Computed values

HfIrMgZn in F$\bar{4}$3m, in the unit cell of MgTiIrZn | rVV10 | N(E) within ~0.2 eV of E$_{F}$ 0.532 states/eV per atom | average Fermi velocity 4.958 10⁵ m/s
HfSe$_{4}$Sn in P2/m, in the unit cell of HfTiSe$_{4}$ | PBEsol | N(E) within ~0.2 eV of E$_{F}$ 0.209 states/eV per atom